Task: estimate the HSE06 on r2SCAN geometries result for an O atom (bonded to 1 In, 1 Ga and 1 Zn; 3.90 Å from the defect) at interstitial H (charge -1; as a hydroxyl; nearest metals Zn at 2.4 Å, Ga at 2.6 Å, In at 2.6 Å, In at 2.7 Å and Ga at 2.9 Å) in low-density a-InGaZnO4 (ρ = 5.24 g/cm³) (remark: such values missed their lab check; a learned potential made the glass; metals trap two of the electrons, and in HSE06 such forms are almost never as stable as charge +1).
Answer: quadrupole coupling C_Q of ¹⁷O 4.58 MHz